{"compound": "Co4Fe3Ni5", "space_group": "P2/m, #10", "method": "GGA-PBEsol", "a [Å]": 4.934, "unit cell dimension b [Å]": 3.466, "unit-cell edge length c [Å]": 7.771, "theoretical density [g cm⁻³]": 9.135, "average nearest-neighbor distance [Å]": 2.446, "lattice parameter β (conventional cell) [degrees]": 107.6}